| Crystal | Symmetry | Case | Functional | Remark | Result |
|---|---|---|---|---|---|
| Fe<sub>2</sub>Pt<sub>5</sub>Zn | I4/mmm, No. 139 | collinear AFM, moments changing sign from one (110) plane to the next | HSE12 | - | mean density of states in a window of roughly ±0.4 eV centred on E<sub>F</sub> 0.361 states/eV per atom; maximum site-projected spin moment 3.805 μB |
| Mg3WNi12 | P4/mmm | - | r2SCAN | - | mean density of states in a window of roughly ±0.4 eV centred on E<sub>F</sub> 0.661 states/eV per atom; near-E<sub>F</sub> spin polarization -46.78 %; maximum site-projected spin moment 0.489 μB |
| Zr<sub>7</sub>C<sub>3</sub>N<sub>4</sub> | R-3m, No. 166 | -0.5% axial strain in the [11-20] direction | r2SCAN | - | mean density of states in a window of roughly ±0.4 eV centred on E<sub>F</sub> 0.258 states/eV per atom; energy relative to the unstrained structure 0.457 meV atom⁻¹; uniaxial stress (tension positive) -2.144 GPa |
| WNi<sub>2</sub>Si<sub>3</sub> | Pmc2<sub>1</sub>, No. 26 | ε<sub>biax</sub> = +1.5% in the (100) plane | optB88-vdW | - | mean density of states in a window of roughly ±0.4 eV centred on E<sub>F</sub> 0.280 states/eV per atom |
| SnGeGa4Se8 | R3m | - | PBEsol | - | mean density of states in a window of roughly ±0.4 eV centred on E<sub>F</sub> 0.365 states/eV per atom |
| Ba4TeSI2 | P-1 | - | PBEsol | - | mean density of states in a window of roughly ±0.4 eV centred on E<sub>F</sub> 0.432 states/eV per atom; energy relative to the ordered P2/m structure 19.54 meV atom⁻¹ |
| SnGe<sub>3</sub>Si<sub>10</sub> | R3m, No. 160 | - | revTPSS | - | mean density of states in a window of roughly ±0.4 eV centred on E<sub>F</sub> 0.093 states/eV per atom |
| Ba<sub>2</sub>MnN<sub>3</sub> | P-1, No. 2 | in the Ca<sub>2</sub>MnN<sub>3</sub> lattice | WC | - | mean density of states in a window of roughly ±0.4 eV centred on E<sub>F</sub> 0.319 states/eV per atom |
| Mo2RuNiSi2 | P-4m2 | - | r2SCAN | - | mean density of states in a window of roughly ±0.4 eV centred on E<sub>F</sub> 0.855 states/eV per atom; energy relative to the ordered R3m structure -0.457 meV atom⁻¹ |
| URuB4 | Cmmm | - | rev-vdW-DF2 | - | mean density of states in a window of roughly ±0.4 eV centred on E<sub>F</sub> 0.960 states/eV per atom |
| FeF<sub>3</sub> | Pm-3m, No. 221 | udud magnetic order | PBEsol | doubtful | mean density of states in a window of roughly ±0.4 eV centred on E<sub>F</sub> 0.234 states/eV per atom |
| Zr<sub>4</sub>Ta<sub>2</sub>SiC<sub>4</sub> | C2/m, No. 12 | pressure: 8 GPa | HSE03+SOC | - | mean density of states in a window of roughly ±0.4 eV centred on E<sub>F</sub> 0.284 states/eV per atom |
| GeSi<sub>10</sub>C<sub>5</sub> | P3m1, No. 156 | pressure: 12 GPa | PBEsol | - | mean density of states in a window of roughly ±0.4 eV centred on E<sub>F</sub> 0.271 states/eV per atom |
| SnMo<sub>3</sub>S<sub>2</sub>Se<sub>6</sub> | P3m1, No. 156 | - | r²SCAN+rVV10 | - | mean density of states in a window of roughly ±0.4 eV centred on E<sub>F</sub> 0.179 states/eV per atom |
| Pd<sub>2</sub>As | Cmc2<sub>1</sub>, No. 36 | - | r²SCAN+rVV10 | - | mean density of states in a window of roughly ±0.4 eV centred on E<sub>F</sub> 0.361 states/eV per atom |
| Co5PtAl6 | Cmmm | - | LAK | - | mean density of states in a window of roughly ±0.4 eV centred on E<sub>F</sub> 0.391 states/eV per atom; near-E<sub>F</sub> spin polarization 28.51 %; maximum site-projected spin moment 0.876 μB |
| AuIn<sub>2</sub> | Pnma, No. 62 | ε<sub>biax</sub> = -2% in the (010) plane | PBEsol | - | mean density of states in a window of roughly ±0.4 eV centred on E<sub>F</sub> 0.389 states/eV per atom; average in-plane stress (tensile positive) -1.480 GPa |
| MgPd<sub>4</sub>O<sub>8</sub> | R-3m, No. 166 | under +2.4% shear between [11-20] and [1-100] | PBEsol | doubtful: the cells may differ in a second way, such as a distortion that only some of them made, so their differences needn't come from the stated change | mean density of states in a window of roughly ±0.4 eV centred on E<sub>F</sub> 0.505 states/eV per atom |
| MgNi<sub>2</sub>Te<sub>3</sub> | P6<sub>3</sub>22, No. 182 | +1.6% biaxial (0001) strain at constant perpendicular cell length | MGGAC | - | mean density of states in a window of roughly ±0.4 eV centred on E<sub>F</sub> 0.599 states/eV per atom |
| MgLi<sub>5</sub>Mn<sub>3</sub>Ni<sub>3</sub> | Imm2, No. 44 | - | HSE06 | - | mean density of states in a window of roughly ±0.4 eV centred on E<sub>F</sub> 0.351 states/eV per atom; near-E<sub>F</sub> spin polarization -28.30 %; maximum site-projected spin moment 4.460 μB |
| Ca8Ni3Pt | Pm | -1.6% uniaxial strain along [001] | PBEsol | - | mean density of states in a window of roughly ±0.4 eV centred on E<sub>F</sub> 0.725 states/eV per atom; energy relative to the unstrained structure 0.922 meV atom⁻¹; uniaxial stress (tension positive) -0.622 GPa |
| SrPtPb | P2<sub>1</sub>3, No. 198 | - | PBEsol | - | mean density of states in a window of roughly ±0.4 eV centred on E<sub>F</sub> 0.525 states/eV per atom |
| B<sub>5</sub>Al<sub>3</sub>PSb<sub>7</sub> | Pmm2, No. 25 | -2.4% axial strain in the [100] direction | WC | - | mean density of states in a window of roughly ±0.4 eV centred on E<sub>F</sub> 0.101 states/eV per atom |
| Sr2AgHgBi2 | P3m1 | +0.75% biaxial strain in the (0001) plane | HSE06 | - | mean density of states in a window of roughly ±0.4 eV centred on E<sub>F</sub> 0.186 states/eV per atom |